DFT results

AlBN$_{2}$ [No. 115] / GW (G0W0@PBEsol) / calculated E$_{g}$ (direct) 4.561 eV
SnZnO$_{2}$ [No. 36] / GW (G0W0@PBE) / calculated E$_{g}$ (direct) 1.953 eV
MgSeO$_{4}$ [No. 63] / HSE06@PBE / calculated E$_{g}$ (direct) 4.989 eV
BiInTe$_{3}$, sheet / DFT (PBEsol) / calculated E$_{g}$ (direct) 0.445 eV
BaZnSe$_{2}$ [No. 156], P = 1 GPa / HSE06@PBE / calculated E$_{g}$ (direct) 1.829 eV
CuAu-ordered InAlAs$_{2}$ [No. 115] / DFT (PBEsol) / calculated E$_{g}$ (direct) 0.637 eV
BaSrHfZrO$_{6}$ [No. 216], biaxial ε$_{∥}$ = +2%, (001) plane / HSE06@PBE / calculated E$_{g}$ (direct) 5.093 eV
SrGa2ZrO6 [R32] / DFT (PBEsol) / calculated E$_{g}$ (direct) 3.270 eV
HfZrSe4 [I-4m2], at 3 GPa / hybrid DFT (HSE06) / calculated E$_{g}$ (direct) 0.196 eV
Hg4SiS6 [Cc] / PW91 / calculated E$_{g}$ (direct) 0.446 eV
Zr3Si3N8 [R3] / rev-vdW-DF2 / calculated E$_{g}$ (direct) 2.421 eV
AlGaPAs [No. 8] / PBE0 / calculated E$_{g}$ (direct) 3.051 eV
InGaTe$_{2}$ [No. 23], biaxial ε$_{∥}$ = -3%, (001) plane / HSEsol / calculated E$_{g}$ (direct) 0.323 eV
MoWS$_{4}$ [No. 187], biaxial ε$_{∥}$ = +1%, (0001) plane / GFN1-xTB (tight binding) (remark: doubtful: it relaxed to a cell whose proportions differ from the given one's by over 8%) / calculated E$_{g}$ (direct) 1.012 eV [observed: unstrained Mo0.5W0.5S2 (alloy, P63/mmc): smallest direct gap 1.86 eV (300 K, A exciton transition energy, exciton binding not added)]
wurtzite MgO, +2.4% [0001] uniaxial strain / HSE06@PBE / calculated E$_{g}$ (direct) 5.133 eV [observed: unstrained MgO (rock-salt, Fm-3m): band gap 7.8 eV (approximate)]
Sn$_{2}$GeMgO$_{4}$, sheet / DFT (PBE) / calculated E$_{g}$ (direct) 2.481 eV
MgTiO3 [P4mm], at 10 GPa / GW (G0W0@PBE) / calculated E$_{g}$ (direct) 4.882 eV [observed: MgTiO3 (geikielite, R-3) at ambient pressure: band gap 3.7 eV]
CaHCl [P4/nmm], on the lattice of SrHCl / DFT (PBEsol) / calculated E$_{g}$ (direct) 3.935 eV
TaNbO$_{5}$ [No. 6], biaxial ε$_{∥}$ = +2.4%, (001) plane / GW (G0W0@PBE) / calculated E$_{g}$ (direct) 3.084 eV
ZrSiO$_{4}$ [No. 216] / DFT (PBE) / calculated E$_{g}$ (direct) 4.885 eV
cubic ZnTe, (110) biaxial strain, ε$_{∥}$ = -3%, ε$_{⊥}$ = 0 / DFT (PBE) / calculated E$_{g}$ (direct) 1.262 eV [observed: unstrained ZnTe (F-43m): band gap 2.26 eV (bulk)]
SnSiC2 [P3m1], -2.25% biaxial strain in the (0001) plane, other dimensions held / PBEsol0 / calculated E$_{g}$ (direct) 4.746 eV
Cd$_{8}$Se$_{3}$Te$_{5}$ [No. 6], -2.4% [010] uniaxial strain / DFT-LDA (remark: doubtful: the gap is so narrow that the bands may be crossed or inverted) / calculated E$_{g}$ (direct) 0.080 eV
LiNb2AgO6 [R32], +2% uniaxial strain along [0001] / GLLB-SC / calculated E$_{g}$ (direct) 3.393 eV
ScInAl$_{2}$N$_{4}$ [No. 156], biaxial ε$_{∥}$ = -1.5%, (11$\bar{2}$0) plane / rSCAN / calculated E$_{g}$ (direct) 2.179 eV
ZrCl4 [P2/c] / HSE06@PBE / calculated E$_{g}$ (direct) 5.198 eV
zinc-blende CdSe / B3LYP / calculated E$_{g}$ (direct) 1.556 eV [observed: band gap 1.7 eV (zincblende, 300 K)]
Mg3ZnO4 [Pm-3m], +2% biaxial strain in the (001) plane, other dimensions held / GW (G0W0@PBE) / calculated E$_{g}$ (direct) 4.704 eV
orthorhombic La$_{2}$TiO$_{5}$, biaxial ε$_{∥}$ = +2%, (010) plane / r2SCAN0 / calculated E$_{g}$ (direct) 6.332 eV
HfZr$_{2}$TiO$_{8}$ [No. 21], biaxial ε$_{∥}$ = -3%, (001) plane / hybrid DFT (HSE06) / calculated E$_{g}$ (direct) 4.460 eV
WMoSe3Te [P3m1], -1.5% uniaxial strain along [11-20] / GW (G0W0@PBE) (remark: doubtful) / calculated E$_{g}$ (direct) 1.299 eV
HfZrGe$_{2}$O$_{8}$ [No. 12], +0.5% [010] uniaxial strain / GW (G0W0@PBE) / calculated E$_{g}$ (direct) 2.922 eV